- (101)-oriented alpha-cristobalite SiO2 with 4.9 Q3 Si-OH surface sites per nm², band of the bend of OH bonded to Si (the lower in wavenumber of 2 such; one mode per cell) at the reacting site after the step O-SiMe3* + ZrCp(NMe2)3 → O-Zr(C5H5)(NMe2)2* + SiMe3(NMe2) (earlier: SiMe3(NMe2) binds at O-H and loses NMe2 as HNMe2), in-plane cell area of 1.6 nm²: r2SCAN+rVV10 (remark: such values missed their lab check in r2SCAN+rVV10; the product may have lower forms) harm. freq. 1035 1/cm, harmonic wavenumber ν̃ of the deuterated analogue (D instead of H) 788 1/cm
- hydrogen-terminated Si(001) 2×1 surface, band of the Si-H stretch of SiH bonded to three Si (one mode per cell) at the reacting site before the step H* + H* → H2(g) (at neighbouring atoms of two dimers in one row (Si-H and Sn-H)), in-plane cell area of 2.4 nm²: r2SCAN+rVV10 harm. freq. 2154 1/cm, anharmonicity-corrected wavenumber (Morse model) 2073 1/cm, harmonic wavenumber ν̃ of the deuterated analogue (D instead of H) 1550 1/cm
- hydroxyl-covered monoclinic HfO2(001) with 7.6 bridged OH groups per nm², band of the bend of OH bonded to two Hf (mixed with the antisymmetric Hf-O stretch of O bonded to three Hf; the 4th highest in wavenumber of 4 such; one mode per cell) at the reacting site before the step O-H* + (O)2HfCl2* → (O)3HfCl* + HCl (earlier: HfCl4 binds at O-H and loses Cl as HCl, then the grafted group loses Cl as HCl to another O-H; one surface proton had also moved), in-plane cell area of 1.1 nm²: GGA-PBEsol (remark: such values missed their lab check in r2SCAN+rVV10; less sure, as it couples to atoms that were held) harm. freq. 724 1/cm
- amorphous InGaZnO4 surface carrying 6.9 × 10¹⁴ OH/cm², band of the skeletal bend at N bonded to two C and Si (mixed with the skeletal bend at Si bonded to two C, N and O; one mode per cell) at the reacting site before the step O-H* + O-SiMe2(NMe2)* → (O)2SiMe2* + HNMe2 (earlier: SiMe2(NMe2)2 binds at O-H and loses NMe2 as HNMe2), in-plane cell area of 1.2 nm²: rev-vdW-DF2 (remark: such values missed their lab check in r2SCAN+rVV10; one small patch, and a learned potential made the glass) harm. freq. 380 1/cm
- bixbyite In2O3, nitrogen–tungsten defect pair (N_{O}–W_{In}), charge +2, C1 symmetry, local vibrational mode: the highest of 6, mainly a stretch of W-N: RPBE at r2SCAN's lattice (remark: its lab check passed, but had no case like this) harm. freq. 906 1/cm
- bare ruthenium (0001) substrate, gain peak (mostly the umbrella of CH3 bonded to three Ru) in the infrared difference spectrum (after less before, reacting groups only, field normal to the surface, 20 cm-1 line width) of the step AlMe2(OiPr) → AlMe(OiPr)* + Me*, in-plane cell area of 1.0 nm²: r2SCAN+rVV10 (remark: such values missed their lab check in r2SCAN+rVV10; the product may have lower forms) harm. freq. 1186 1/cm
- Mo(110), with half a layer of O in threefold hollows (2×1), band of the torsion of CH3 bonded to N (one mode per cell) at the reacting site after the step SiMe3(NMe2) → SiMe3* + NMe2*, 1.1 nm² cell: GGA-PBEsol (remark: such values missed their lab check in r2SCAN+rVV10; the product may have lower forms) harm. freq. 319 1/cm
- 3C-SiC (#216), nitrogen interstitial defect (N_{i}), 3C polytype, charge 0, C2v symmetry, local vibrational mode: the 2nd highest of 4, mostly of atoms other than the defect's N: HSE06 at r2SCAN's lattice harm. freq. 1053 1/cm
- β-Si3N4(0001) covered with NH2 (6.0 nm⁻²) and NH (6.0 nm⁻²), band of the scissor of NH2 bonded to Hf and Si (mixed with the scissor of NH2 bonded to Hf; scissor of NH2 bonded to Si; 2 modes per cell) at the reacting site before the step N-H* + N-Hf(NH2)3* → (N)2Hf(NH2)2* + NH3 (earlier: HfCl4 binds at N-H and loses Cl as HCl, then NH3 replaces the grafted group's Cl with NH2, releasing HCl (three times)), in-plane cell area of 1.5 nm²: GGA-PBEsol (remark: such values missed their lab check in r2SCAN+rVV10) harmonic band position averaged over modes with intensities as weights 1507 1/cm
- wurtzite AlN, nitrogen–nitrogen defect pair (N_{i}–N_{i}), charge +2, Cs symmetry, local vibrational mode: the 2nd highest of 4, shared by the defect's N and N: r²SCAN harm. freq. 1363 1/cm, harmonic vibrational wavenumber after double ¹⁴N → ¹⁵N substitution of the defect's two N atoms 1327 1/cm, harmonic wavenumber ν̃ with one nitrogen-14 atom 1.34 Å from the defect's nitrogen replaced by nitrogen-15 1356 1/cm
- cubic InP (#216), nitrogen–vacancy defect pair (N_{P}–V_{P}), charge -1, C1 symmetry, local vibrational mode: the highest of 3: r²SCAN harm. freq. 456 1/cm, harmonic vibrational frequency (64-site supercell, single k-point) 471 1/cm, harmonic wavenumber after ¹⁴N → ¹⁵N isotopic substitution at the defect N atom 442 1/cm
- cubic BN, hydrogen interstitial defect (H_{i}), charge 0, C3v symmetry, local vibrational mode: the only one, mainly a stretch of N-H: RPBE at r2SCAN's lattice (remark: rough, as the stretch pulls hard on its neighbours) harmonic vibrational frequency (96-site supercell, single k-point) 2928 1/cm
- zincblende Si0.5Ge0.5, boron–vacancy defect pair (B_{Si}–V_{Si}), an ordered alloy, charge 0, Cs symmetry, local vibrational mode: the 3rd highest of 3, mainly a stretch of Ge-B: r²SCAN (remark: the cell may be too small; may depend on the cell's size and k-points) harm. freq. 486 1/cm, ω_harm (defect B: ¹¹B → ¹⁰B) 507 1/cm
- hydroxylated bixbyite Y2O3(111), with 3.1 bridging OH per nm², band of the antisymmetric Si-C stretch of CH3 bonded to Si (mixed with the rock of CH3 bonded to Si; 2 modes per cell) at the reacting site after the step O-H* + SiMe3(NMe2) → O-SiMe3* + HNMe2, 1.9 nm² cell: r2SCAN+rVV10 (remark: such values missed their lab check in r2SCAN+rVV10; the product may have lower forms) harmonic band position averaged over modes with intensities as weights 668 1/cm, harmonic wavenumber ν̃ of the deuterated analogue (D instead of H) 546 1/cm
- zincblende GaAs (#216), magnesium–silicon defect pair (Mg_{Ga}–Si_{Ga}), charge 0, Cs symmetry, local vibrational mode: the 3rd highest of 6: PBEsol at r2SCAN's lattice harmonic vibrational frequency (64-site supercell, single k-point) 367 1/cm